First-principles data

With DFT (LDA), we obtain for B11 TiAu a density of states within about 0.2 eV of the Fermi level of 0.506 states/eV per atom and a mean Fermi velocity of 4.200 10⁵ m/s. With PET-OMat-S (machine-learned potential), we obtain for Mn2W in C2/m a volume of 13 Å³/atom. Calculations on orthorhombic RbAgGaF$_5$ in Pmmm with PBEsol+D3 yield a calculated smallest direct gap of 2.892 eV. Calculations on Sc4SSeTe4 in Pm with r2SCAN+D3(BJ) (remark: without LO-TO splitting) yield a highest zone-center phonon of 300 cm-1. Calculations on RbK2Cu3AsP in No. 160 with DFT-r2SCAN yield a mean electronic relative permittivity of 6.765 and a long-wavelength refractive index (mean over directions) of 2.601. Calculations on delafossite AgAlO2 in R-3m with HSE06+BSE yield a binding energy of the lowest direct exciton of 0.431 eV, an energy of the lowest bright exciton of 3.880 eV and a refractive index at 589 nm with excitons of 2.474. With PET-MAD-S 1.6 (machine-learned potential), we obtain for monoclinic NaGaAs in C2/m (at 6 GPa) a volume of 20 Å³/atom. With DFT-HSE06, we obtain for Ta3Ru in Immm a density of states within about 0.2 eV of the Fermi level of 0.363 states/eV per atom and a mean Fermi velocity of 6.358 10⁵ m/s.